First-principles data

formula, space group, method, growth of the moments for 1% more volume [%]
GdFeC2, Amm2, r2SCAN+rVV10, 0.34
GdNiBC, P4/nmm, DFT (r2SCAN), 0.02